P-for-Ni substitution at the Si-terminated NiSi₂(111) ∥ Ti-terminated TiN(111) CSL interface, most stable site, one solute atom per 0.88 nm², matched at 7:12 surface cells, rotated by 10.9°, TiN strained by -2.8% and -2.8% by r²SCAN (remark: an idealized interface, with no sites tried inside the TiN) -> closest P-Si separation at the solute atom 2.30 Å, closest P-Ti separation at the solute atom 2.46 Å, atoms-in-molecules (AIM) charge of the P solute atom -1.51 e, Voronoi cell volume of the P solute 14.8 Å³
P-substituted Mo site at the tetragonal MoSi₂(110)–β-Si₃N₄(0001) coincidence-lattice interface, most stable site, one solute atom per 0.53 nm², matched at 3:1 surface cells, rotated by 29.9°, Si3N4 strained by 3.1% and 2.8% by r²SCAN (remark: an idealized interface, with no sites tried inside the Si3N4) -> closest P-Si separation at the solute atom 2.26 Å, closest P-N separation at the solute atom 2.99 Å, closest P-Mo separation at the solute atom 3.05 Å, atoms-in-molecules (AIM) charge of the P solute atom -1.39 e, Hirshfeld spin moment of the P solute 0.00 Bohr magnetons, Voronoi cell volume of the P solute 16.1 Å³